Computed values

As2 K1 Mg2 Rb1 [P4mm, #99] by PET-OMAD-S (machine-learned potential) => shear modulus (Hill average) 17.08 GPa, Young's modulus (Hill average) 41.90 GPa, elastic constant C11 61.12 GPa, elastic constant C12 9.24 GPa, elastic constant C13 14.74 GPa, elastic constant C33 35.44 GPa
Co2 Fe3 Ni1 [Cmmm, #65] by EAM (force field) (remark: doubtful: it relaxed to a cell whose proportions differ from the given one's by over 8%) => shear modulus (Hill average) 59.11 GPa, Young's modulus (Hill average) 158.6 GPa, Poisson's ratio (Hill average) 0.342, longitudinal speed of sound in a polycrystal 5.434 km/s, transverse speed of sound in a polycrystal 2.663 km/s, elastic Debye temperature 395.3 K
Cl6 Ir1 K1 Rb2 [I4/m, #87] by PET-MAD-S 1.6 (machine-learned potential) (remark: doubtful: the cell is unstable against strain in DFT) => shear modulus (Hill average) 5.32 GPa, Young's modulus (Hill average) 14.81 GPa, elastic constant C11 34.55 GPa, elastic constant C12 19.75 GPa, elastic constant C13 12.64 GPa, elastic constant C33 47.74 GPa
Cu3Al3Se4S2 [Cm] by SevenNet-0 (machine-learned potential) => shear modulus (Hill average) 20.68 GPa, Young's modulus (Hill average) 55.84 GPa, highest zone-centre vibration of the computed cell 463.4 cm⁻¹, energy of mixing from CuAlSe2 and CuAlS2 in the P3m1 structure -0.053 meV/atom, Poisson's ratio (Hill average) 0.350, longitudinal speed of sound in a polycrystal 4.595 km/s